DFT results

compound & space group & case & functional & remark & result & measured \\
\hline
Sn$_2$Ni & Fmmm & - & DFT-PBEsol & - & average volume per atom 18.5 A^3/atom & - \\
Ba$_3$Cr$_2$O$_8$ (barium chromate(V)) & R$\bar{3}$m & +0.75% biaxial strain parallel to (10$\bar{1}$0) & DFT (r2SCAN) & doubtful: the cell's symmetry or starting geometry may have kept it from a lower structure & density of states within about 0.4 eV of the Fermi energy 0.398 states/eV per atom; spin polarisation in the vicinity of the Fermi level 100 %; maximum spin magnetic moment on a single atom 0.787 μB; E$_{strain}$ 0.731 meV per atom & - \\
LuGaCl6 & C2 & - & PET-MAD-S 1.6+D3(BJ) (machine-learned potential) & - & bulk modulus K 17 GPa & - \\
C6H6N2O2Te & P-1 & - & DFT (LDA) & - & calculated bandgap 2.13 eV & - \\
TiRuPt2Si5 & P3m1 & -0.75% uniaxial strain along [0001] & DFT-PBEsol & - & density of states within about 0.2 eV of the Fermi energy 0.363 states/eV per atom; E$_{strain}$ 0.529 meV per atom; uniaxial stress (tension positive) -1.202 GPa & - \\
Mo$_4$Co$_3$AlNb$_8$ & Pm$\bar{3}$m & - & DFT-PBEsol & - & reflectivity at 589 nm 65.04 %; refractive index at 589 nm 4.365; k (589 nm) 4.600; refractive index at 193 nm 0.900; k (193 nm) 2.934 & - \\
Ru$_3$FeCa$_2$Si$_2$P$_2$ & C2 & - & PET-OMat-S (machine-learned potential) & - & average volume per atom 16.2 A^3/atom & - \\
InBiS2 & C2/m & at 6 GPa & hybrid DFT (HSE06) & - & calculated bandgap 0.00 eV & - \\
MgCu$_6$Ge & P4/mmm & - & HISS & doubtful: it relaxed to a cell whose proportions differ from the given one's by over 8% & lowest zone-centre optic mode frequency (negative when imaginary) 96.22 cm-1 & - \\
AlGaIr$_4$Co$_2$ & P4/mmm & - & DFT (LDA) & - & net spin moment 0.68 μB per atom & - \\
LiInGeS4 & I-4 & - & DFT-PBEsol & - & lowest zone-centre optic mode frequency (negative when imaginary) 83.19 cm-1; average high-frequency dielectric constant 5.241; mean long-wavelength refractive index 2.289; double refraction (n$_e$ − n$_o$) 0.049 & - \\
orthorhombic tridymite (SiO2) & C2221 & -2% uniaxial strain along [100] & hybrid DFT (HSE06) & - & calculated bandgap 7.46 eV & unstrained SiO2 (quartz, P3121): band gap = 9.0 eV (approximate) \\